Calculated properties

AuCu2Zn3 [Cmmm]; r2SCAN; absorption of a small sphere in water (400 to 700 nm) 21 μm²/μm³; absorption of a small sphere in water (700 to 1350 nm) 1.3 μm²/μm³
AlNiSi [Pnma]; r2SCAN; absorption of a small sphere in water (400 to 700 nm) 17 μm²/μm³; absorption of a small sphere in water (700 to 1350 nm) 7.6 μm²/μm³
Mn3Fe4 [I4/mmm]; r2SCAN; absorption of a small sphere in water (400 to 700 nm) 13 μm²/μm³; absorption of a small sphere in water (700 to 1350 nm) 3.7 μm²/μm³
YbGa [Pm-3m]; r2SCAN; absorption of a small sphere in water (400 to 700 nm) 13 μm²/μm³; absorption of a small sphere in water (700 to 1350 nm) 6.3 μm²/μm³
Ti5WC6 [C2/m]; r2SCAN; absorption of a small sphere in water (400 to 700 nm) 8.8 μm²/μm³; absorption of a small sphere in water (700 to 1350 nm) 9.3 μm²/μm³
AcLaNi2Sb2 [P-3m1]; r2SCAN; absorption of a small sphere in water (400 to 700 nm) 16 μm²/μm³; absorption of a small sphere in water (700 to 1350 nm) 5.8 μm²/μm³
Mg5Rh2 [Ibam]; r2SCAN; absorption of a small sphere in water (400 to 700 nm) 21 μm²/μm³; absorption of a small sphere in water (700 to 1350 nm) 4.2 μm²/μm³
RhRu3 [P63/mmc]; r2SCAN; absorption of a small sphere in water (400 to 700 nm) 5.4 μm²/μm³; absorption of a small sphere in water (700 to 1350 nm) 2.6 μm²/μm³